Calculated properties

BaSnHfZrO6 (Fmm2) | GGA-PBEsol | ΔEf: -3.0 eV/atom
half-Heusler ScAuSn (F4̄3m) | GGA-PBE (remark: doubtful: it includes the strain energy of another functional's geometry) | ΔEf: -0.8 eV/atom
AlInGa6P2As6 (Cm) | PET-OMat-S (machine-learned potential) | ΔEf: -0.3 eV/atom
ordered Ta₀.₅Nb₀.₅N (P6̄) | GGA-PBEsol | ΔEf: -1.4 eV/atom